Simulation summary

## tetragonal La₂Co₂PbSi (P4mm), using the La₂Co₂GeSi cell parameters
N12 results
near-Fermi-level density of states (DOS, window half-width ≈ 0.2 eV): 0.769 states/eV per atom
spin polarization around the Fermi energy: 30.17 %
largest local magnetic moment (spin contribution): 0.298 μB

## rhombohedral LaTiP₂ (R3̄m), using the LaScP₂ cell parameters
LDA results
near-Fermi-level density of states (DOS, window half-width ≈ 0.2 eV): 0.706 states/eV per atom
Fermi-surface average of vF: 3.210 10⁵ m/s

## trigonal ordered Sn₀.₁₂₅Si₀.₈₇₅ (P3m1), (0001)-plane biaxial strain: +3.6%
r²SCAN results
near-Fermi-level density of states (DOS, window half-width ≈ 0.2 eV): 0.036 states/eV per atom
strain energy: 33.80 meV per atom
mean in-plane stress σ∥ (positive = tensile): 6.482 GPa

## ZrAuBr6 (P-1)
r2SCAN+rVV10+SOC results
near-Fermi-level density of states (DOS, window half-width ≈ 0.2 eV): 0.562 states/eV per atom

## tetragonal HfAu₄ (I4/m), +1% uniaxial deformation along [001], cell otherwise fixed
LDA (VWN) results
near-Fermi-level density of states (DOS, window half-width ≈ 0.2 eV): 0.288 states/eV per atom

## tetragonal V₄MoC₄ (I4/m)
revTPSS results
near-Fermi-level density of states (DOS, window half-width ≈ 0.2 eV): 0.488 states/eV per atom

## tetragonal ScTaP (P4/nmm)
WC results
near-Fermi-level density of states (DOS, window half-width ≈ 0.2 eV): 0.537 states/eV per atom

## monoclinic TaMo₅ (P2/m), +2% axial strain in the [100] direction
r²SCAN results
near-Fermi-level density of states (DOS, window half-width ≈ 0.2 eV): 0.480 states/eV per atom
strain energy: 5.387 meV per atom
uniaxial stress σ (positive in tension): 5.405 GPa

## monoclinic Ti₂Au₃ (C2/m)
r²SCAN results
near-Fermi-level density of states (DOS, window half-width ≈ 0.2 eV): 0.733 states/eV per atom
spin polarization around the Fermi energy: 18.47 %
largest local magnetic moment (spin contribution): 0.964 μB

## monoclinic Au₃Ag₂ (C2/m), ε_biax = +2.4% in the (001) plane, all other strains zero
PBEsol results
near-Fermi-level density of states (DOS, window half-width ≈ 0.2 eV): 0.269 states/eV per atom
strain energy: 17.68 meV per atom
mean in-plane stress σ∥ (positive = tensile): 6.540 GPa

## tetragonal Pt₂RhCu₅ (I4/mmm)
LDA results
near-Fermi-level density of states (DOS, window half-width ≈ 0.2 eV): 0.872 states/eV per atom

## orthorhombic Sr₂Ru₂NiIrAs₄ (C222)
r²SCAN results
near-Fermi-level density of states (DOS, window half-width ≈ 0.2 eV): 0.550 states/eV per atom

## hexagonal Mg₃Ir₂RhSn₃ (P6̄2m)
HSE06 results
near-Fermi-level density of states (DOS, window half-width ≈ 0.2 eV): 0.359 states/eV per atom

## tetragonal NbSiP (P4/nmm)
r²SCAN results
near-Fermi-level density of states (DOS, window half-width ≈ 0.2 eV): 0.224 states/eV per atom

## cubic RuNiAl₂ (Fm3̄m)
LDA results
near-Fermi-level density of states (DOS, window half-width ≈ 0.2 eV): 0.404 states/eV per atom
Fermi-surface average of vF: 4.545 10⁵ m/s

## MoW (Amm2)
PBEsol results
remark: doubtful
near-Fermi-level density of states (DOS, window half-width ≈ 0.2 eV): 0.509 states/eV per atom